Computed values

Formula, Symmetry, Case, Method, Remark, Result
CsRb3CaCr3Br6Cl6, "P1, no. 1", -, r2SCAN+rVV10, the magnetic order is undecided, largest atomic moment 3.51 μB; magnetisation 0.08 T; lead of parallel spins over the best other order -18 meV per magnetic atom
CuFeSc2O5, "P-6m2, no. 187", -, DFT-r2SCAN, -, density 4.47 g/cm³; energy above competing phases 25 meV/atom; cohesive energy 6.10 eV/atom
Sc4Ni2C, "Fd-3m, no. 227", -, DFT-PBEsol, -, shear modulus 23 GPa; Young's modulus 65 GPa
Cu3O4, "P-1, no. 2", -, r2SCAN+rVV10, -, largest atomic moment 0.38 μB; magnetisation 0.00 T; size of the spin polarisation at Fermi level 0.00 %; lead of parallel spins over the best other order -7.7 meV per magnetic atom
Pd2NiIn, "Fm-3m, no. 225", -, DFT-PBEsol, -, volume 14.7 Å³/atom
magnesium germanium diphosphide, "Pna21, no. 33", -, DFT-r2SCAN, -, formation energy -0.40 eV/atom
CuBS2, "Pmc21, no. 26", -, DFT-r2SCAN, -, density 4.07 g/cm³; cohesive energy 4.40 eV/atom
(100) Mn2FeCuN surface, "P4/mmm, no. 123", -, DFT-r2SCAN, -, surface energy 1.48 J/m2
Cr5VO10, "P-1, no. 2", -, r2SCAN+U, -, calculated band gap 0.12 eV
Fe2GeO5, I41/amd, -, r2SCAN+U, -, largest atomic moment 4.02 μB; magnetisation 0.00 T; lead of parallel spins over the best other order -59 meV per magnetic atom
Zn2AuSbO6, "P-1, no. 2", -, r2SCAN+rVV10, -, volume 11.8 Å³/atom
Zn10Fe3P11S36, P1, -, r2SCAN+rVV10, -, bulk modulus 34 GPa
LaCoC, "P4/mmm, no. 123", -, DFT-r2SCAN, -, net magnetic moment 0.00 μB/atom
Nb3N4, "Cmcm, no. 63", spin polarisation off, DFT-r2SCAN, -, density 6.92 g/cm³; cohesive energy 6.69 eV/atom; states at Fermi level 0.216 per eV per atom
Ta3AgSi, P4bm, -, DFT-r2SCAN, -, formation energy -0.27 eV/atom
Fe5Co2Al7, P4/mmm, -, DFT-r2SCAN, -, shear modulus 101 GPa; Young's modulus 245 GPa